DFT results

tetragonal MgRh5In4 (P4/mmm) by DFT (r2SCAN) -> states at the Fermi level 0.24 per eV per atom